{"compound": "FeVO3", "space_group": "R3c", "method": "GGA-PBEsol", "remark": "doubtful", "electronic DOS in a window of about ±0.4 eV centered on the Fermi energy [states/eV per atom]": 0.605, "spin polarization P close to the Fermi level [%]": -89.55, "largest single-site spin moment (m_max) [μB]": 3.592}
{"compound": "Se2 Te2 V1 W1", "space_group": "P-6m2", "method": "optB86b-vdW", "electronic DOS in a window of about ±0.4 eV centered on the Fermi energy [states/eV per atom]": 0.334, "spin polarization P close to the Fermi level [%]": -25.45, "largest single-site spin moment (m_max) [μB]": 0.901}
{"compound": "HfZrTi2W8 intermetallic", "space_group": "P3m1", "system": "neutral titanium vacancy defect (next to 1 Hf, 3 Ti and 12 W), supercell size: 36 atoms", "method": "GGA-PBE", "electronic DOS in a window of about ±0.4 eV centered on the Fermi energy [states/eV per atom]": 0.737}
{"compound": "WPt intermetallic", "space_group": "P4/mmm", "system": "neutral platinum vacancy defect, supercell size: 32 atoms", "method": "LAK", "electronic DOS in a window of about ±0.4 eV centered on the Fermi energy [states/eV per atom]": 0.634}
{"compound": "C1 Ge1 Si2", "space_group": "R3m", "method": "GFN1-xTB (tight binding)", "electronic DOS in a window of about ±0.4 eV centered on the Fermi energy [states/eV per atom]": 0.135}
{"compound": "Ti2MoIrSi4 (titanium molybdenum iridium silicide)", "space_group": "Pm", "method": "GGA-PBE", "remark": "doubtful: the average over energy may be far from the value at the Fermi level itself, and can even change the other way", "electronic DOS in a window of about ±0.4 eV centered on the Fermi energy [states/eV per atom]": 0.636}
{"compound": "C1 Ca2 P2 Sc2", "space_group": "P-6m2", "method": "SCAN", "electronic DOS in a window of about ±0.4 eV centered on the Fermi energy [states/eV per atom]": 0.134}
{"compound": "MgLa6Al intermetallic", "space_group": "P4/mmm", "system": "neutral lanthanum vacancy defect (next to 2 Al, 8 La and 2 Mg), supercell size: 32 atoms", "method": "r²SCAN", "electronic DOS in a window of about ±0.4 eV centered on the Fermi energy [states/eV per atom]": 1.267}
{"compound": "HfVSi (hafnium vanadium silicide)", "space_group": "P4/nmm", "system": "zirconium atom occupying a hafnium lattice site, x_Zr = 25%", "method": "r²SCAN", "electronic DOS in a window of about ±0.4 eV centered on the Fermi energy [states/eV per atom]": 0.452}
{"compound": "WZrTe4 (tungsten zirconium telluride)", "space_group": "Pmn2_1", "method": "optB88-vdW", "electronic DOS in a window of about ±0.4 eV centered on the Fermi energy [states/eV per atom]": 0.522}
{"compound": "B3 N2 P1", "space_group": "P3m1", "system": "neutral boron vacancy defect (next to 3 N), supercell size: 24 atoms", "method": "GGA-PBEsol", "electronic DOS in a window of about ±0.4 eV centered on the Fermi energy [states/eV per atom]": 0.186}
{"compound": "Nb", "space_group": "Im-3m", "method": "GGA-PBEsol", "electronic DOS in a window of about ±0.4 eV centered on the Fermi energy [states/eV per atom]": 1.401}
{"compound": "TiAgZn3P4", "space_group": "P-43m", "system": "neutral Ti vacancy, 36-atom cell", "method": "r²SCAN", "electronic DOS in a window of about ±0.4 eV centered on the Fermi energy [states/eV per atom]": 0.498}
{"compound": "Nb1 S3 Se1 W1", "space_group": "P3m1", "system": "neutral selenium-on-tungsten antisite defect, supercell size: 24 atoms", "method": "LDA", "electronic DOS in a window of about ±0.4 eV centered on the Fermi energy [states/eV per atom]": 0.506}
{"compound": "Fe6GaBi", "space_group": "P-6m2", "method": "GGA-PBEsol", "electronic DOS in a window of about ±0.4 eV centered on the Fermi energy [states/eV per atom]": 0.783, "spin polarization P close to the Fermi level [%]": -18.04, "largest single-site spin moment (m_max) [μB]": 2.275}
{"compound": "titanium monosilicide", "space_group": "Cmmm", "system": "zirconium atom occupying a titanium lattice site, site fraction 1/16", "method": "BLYP", "electronic DOS in a window of about ±0.4 eV centered on the Fermi energy [states/eV per atom]": 0.586}
{"compound": "Mo2CuNiAl8 intermetallic", "space_group": "P4/mmm", "method": "LDA", "electronic DOS in a window of about ±0.4 eV centered on the Fermi energy [states/eV per atom]": 0.185}
{"compound": "LaPd2Ge2 (lanthanum palladium germanide)", "space_group": "Fmmm", "system": "aluminum atom occupying a germanium lattice site, (110) biaxial strain ε_∥ = +1.6% (ordered-cell indexing), 25% Al", "method": "SCAN", "electronic DOS in a window of about ±0.4 eV centered on the Fermi energy [states/eV per atom]": 0.606}
{"compound": "CsBaSb4 (cesium barium antimonide)", "space_group": "Pm", "system": "neutral barium vacancy defect, supercell size: 36 atoms", "method": "GGA-PBE", "electronic DOS in a window of about ±0.4 eV centered on the Fermi energy [states/eV per atom]": 0.411}
{"compound": "C1 Mo1 Si1 W1", "space_group": "P31m", "method": "LDA", "electronic DOS in a window of about ±0.4 eV centered on the Fermi energy [states/eV per atom]": 0.430}
{"compound": "Nb1 S2 Se2 W1", "space_group": "P-6m2", "system": "tellurium atom occupying a selenium lattice site, site fraction 1/8", "method": "GFN1-xTB (tight binding)", "electronic DOS in a window of about ±0.4 eV centered on the Fermi energy [states/eV per atom]": 0.565}
{"compound": "Zr2Fe intermetallic", "space_group": "I4/mcm", "system": "neutral hydrogen interstitial, supercell size: 24 atoms", "method": "r²SCAN", "electronic DOS in a window of about ±0.4 eV centered on the Fermi energy [states/eV per atom]": 0.953}
{"compound": "Hf3Nb2Al3 intermetallic", "space_group": "P6_3/mcm", "system": "zirconium atom occupying a niobium lattice site, site fraction 1/8", "method": "GGA-PBEsol", "electronic DOS in a window of about ±0.4 eV centered on the Fermi energy [states/eV per atom]": 0.754}
{"compound": "MnFePtNi5 intermetallic", "space_group": "P4/mmm", "method": "GGA-PBE", "electronic DOS in a window of about ±0.4 eV centered on the Fermi energy [states/eV per atom]": 0.857, "spin polarization P close to the Fermi level [%]": -23.76, "largest single-site spin moment (m_max) [μB]": 3.227}